Simulation summary

Au4Pd4Zr (I4/mmm) | PBEsol | calculated energy gap: 0.0 eV
GaBAs2 (R3m) | MACE-MPA-0 (machine-learned potential) | ΔE_f: 0.0 eV/atom
tetragonal SiS2 (I-42d), +2.4% shear strain between [110] and [001] | DD-r²SCANH | calculated min. direct gap: 5.066 eV
Cs2TlI3 (Immm) | PBEsol | hole eff. mass (directional harmonic avg.): 1.183 m_0
Rb4IrS4 (C2/m) | PBEsol (remark: not the ground state; without LO-TO splitting) | highest phonon wavenumber at q = 0 (without LO–TO splitting): 377 cm⁻¹
Ca5LiSnZn5 (Imm2) | r²SCAN+D3(BJ)-ATM (remark: doubtful: it includes the strain energy of another functional's geometry) | ΔE_f: -0.3 eV/atom
Br5IIn2K2 (P1) | r²SCAN | bulk modulus B_0: 15 GPa
AuCuOS (R3m) | r²SCAN | average DOS within approximately ±0.2 eV of the Fermi level: 0.529 states/eV per atom | average v_F: 3.163 10⁵ m/s
Al2C2Mo5N (R-3m), pressurized to 15 GPa | PET-OMAD-S (machine-learned potential) | V/N: 12 Å³/atom
MoGa2SbO8 (Cmmm) | TASK (remark: not the ground state) | net spin moment: 0.1 μB/atom
CoNb4 (Ibam) | r²SCAN | average DOS within approximately ±0.2 eV of the Fermi level: 0.935 states/eV per atom
Al3AsS2Se (Cm) | rev-vdW-DF2 | V/N: 21 Å³/atom
CsZn4P2As (P4/mmm) | MS0 (remark: doubtful: the gap is so narrow that the bands may be inverted) | hole eff. mass (directional harmonic avg.): 0.295 m_0
AlGa7Se6Te2 (P3m1), +1% [1-100] uniaxial strain | AK13 | conduction-band effective mass: 0.60 m_0
CuAu-ordered copper indium disulfide, (001) biaxial strain, ε_∥ = +1.6%, ε_⊥ = 0 | GW (G0W0 from HSE06) | calculated min. direct gap: 0.904 eV | median optical transition energy: 5.392 eV; vs lab value: unstrained CuInS2 (I-42d): band gap = 1.53 eV (bulk)
GaPdPt2Sc4 (R-3m), -1.5% [0001] uniaxial strain | HISS | calculated energy gap: 0.0 eV